Task: estimate the r2SCAN result for W-for-Si substitution at the (112)[1-10] symmetric tilt grain boundary in WSi₂ with the C11b structure (substituting on the most open Si site, one antisite atom per 0.82 nm²) (remark: not checked against measurements).
Answer: segregation energy from substitutional solution in the WSi₂ bulk (negative when the solute is bound) -1.24 eV